Compound & Symmetry & System & Method & Remark & Result \\
\hline
reaction cyclo[C(CHCH3)CHCHCHCH]* → cyclo[C(CH)CHCHCHCH]* + CH3* on δ-Ni2Si(100) & - & - & non-spin-polarized r2SCAN+rVV10//rev-vdW-DF2 & the same calculation in rev-vdW-DF2 missed its lab check; these minima needn't be the lowest & ETS − E_min, with min the local minimum just before the transition state 1.228 eV; reverse barrier from the local minimum just after the transition state 0.148 eV \\
Si(111) with one H bonded to every outermost Si atom & - & etch step (*Si)2Si(OH)2 + HF(g) → (*Si)SiF(OH)2 + *SiH (HF breaking the Si-Si back bond; once the site has reacted with 1 H2O), A = 1.15 nm² per surface cell & transition-state theory on rev-vdW-DF2//r2SCAN+rVV10 & r2SCAN+rVV10 missed its lab check on barriers & lg(r/s⁻¹) per free surface site at 25 °C, starting from the gas at a pressure of 1 Torr -13.7; lg(r/s⁻¹) per free surface site at 250 °C, starting from the gas at a pressure of 1 Torr -6.8; lg(r/s⁻¹) per free surface site at 600 °C, starting from the gas at a pressure of 1 Torr -3.1; log10 of the first-order rate constant in s⁻¹ for reaction of the adsorbed reactant at 25 °C -11.3; log10 of the first-order rate constant in s⁻¹ for reaction of the adsorbed reactant at 250 °C -1.1; log10 of the first-order rate constant in s⁻¹ for reaction of the adsorbed reactant at 600 °C 4.4 \\
ZrO2 (zirconia) & P42/nmc & platinum-on-zirconium substitution (Pt_Zr) & DD-RSH-CAM & - & nearest-neighbour Pt–O distance, charge state +6 1.92 Å; Pt off-site displacement, q = +6 0.37 Å; nearest-neighbour Pt–O distance, charge state +5 1.92 Å; Pt off-site displacement, q = +5 0.39 Å; nearest-neighbour Pt–O distance, charge state +4 1.92 Å; Pt off-site displacement, q = +4 0.40 Å \\
Al(Me-amd)(CH3)2 adsorbed on Al-terminated θ-CuAl2(001) & - & Me-amd: N,N'-dimethylacetamidinate & rev-vdW-DF2 & some starts fell apart, so it may be short-lived & smallest bond length between N of the adsorbate and Al of the surface 1.95 Å; smallest bond length between C of the adsorbate and Al of the surface 2.11 Å; maximum Al–C bond distance in the adsorbate 2.51 Å; maximum Al–N bond distance in the adsorbate 1.99 Å; maximum C–N bond distance in the adsorbate 1.54 Å; intra-adsorbate C–C bond length 1.53 Å \\